Compound  Space group  Functional  Result
Cs2CaMnBr6  P-3m1  PET-OMat-S (machine-learned potential)  compression modulus 9 GPa
BCaPd<sub>3</sub>  #99  r2SCAN+rVV10  heat of formation -0.57 eV atom⁻¹